| crystal | space group | case | functional | E_surf [J m⁻²] |
|---|---|---|---|---|
| monoclinic Ga8Mg16AsP7N32 | Cm | (110) surface plane | r²SCAN | 1.47 |
| tetragonal TiCaO3 | I4/mcm | (100) surface plane | r²SCAN+rVV10 | 1.37 |